First-principles data

At the DFT (r2SCAN) level, NaPtTl<sub>2</sub>F<sub>6</sub> [I4/mmm] shows a ΔH<sub>f</sub> of -1.95 eV atom⁻¹.
At the EAM (force field) level, Pt<sub>2</sub>PdFe<sub>9</sub> [P4/mmm] (-1.5% uniaxial strain along [001]) shows a volume per atom of 12.2 Å³ per atom.